First-principles data

We ran DFT-r2SCAN on S on Sb's site in Al8SbAs7 (space group F-43m) (an ordered alloy) and found that its sulfur Bader net charge at a total defect charge of +1 is -1.68 e.